Simulation summary

Nb$_{4}$K$_{4}$B$_{7}$AsO$_{24}$ in P1, #1 by r²SCAN -> volume per atom 13.7 Å³/atom
MnCo intermetallic in P4mm, #99 by r²SCAN -> formation enthalpy -0.13 eV per atom